According to r²SCAN, Sc<sub>3</sub>B (scandium boride) (P-3m1) has an E<sub>form</sub> of -0.30 eV/atom.
According to r²SCAN, NbPO<sub>5</sub> (P4<sub>2</sub>) has an E<sub>form</sub> of -2.42 eV/atom.
At the r²SCAN level, Y<sub>7</sub>B<sub>3</sub> (yttrium boride) (P6<sub>3</sub>mc) shows an E<sub>form</sub> of -0.11 eV/atom.
At the r²SCAN+rVV10 level, IrZn2Sb (P63/mmc) shows an E<sub>form</sub> of 0.00 eV/atom.
At the r²SCAN level, Zr2Mo2Si (P-1) shows an E<sub>form</sub> of -0.41 eV/atom.
According to GGA-PBEsol, TiIn (P4/mmm) has an E<sub>form</sub> of -0.22 eV/atom.
At the r²SCAN level, LiFe4N4 (I4/m) shows an E<sub>form</sub> of -0.20 eV/atom.
At the r²SCAN level, YIn<sub>2</sub>N<sub>3</sub> (yttrium indium nitride) (P-3m1) shows an E<sub>form</sub> of -0.60 eV/atom.
At the r²SCAN+U level, Mn3In3F11 (P1) shows an E<sub>form</sub> of -2.63 eV/atom.
At the r²SCAN level, MgSb<sub>2</sub>S<sub>4</sub> (Fd-3m) shows an E<sub>form</sub> of -0.59 eV/atom.
At the r²SCAN level, intermetallic Ti<sub>2</sub>MnAl (Fm-3m) shows an E<sub>form</sub> of -0.25 eV/atom.
According to r²SCAN, VCr3Ni3 (Pm) has an E<sub>form</sub> of -0.06 eV/atom.